Simulation summary

With r2SCAN+rVV10, we obtain for NH2 on the (101) surface of α-cristobalite SiO2 carrying 4.9 Si–H groups per nm² (coverage 0.61 per nm², intact) (remark: at best metastable, as a reacted form is lower in r2SCAN+rVV10) a shortest nonbonded distance from adsorbate H to surface O of 2.48 Å and a largest change in N-H bond length on adsorption of 0.001 Å.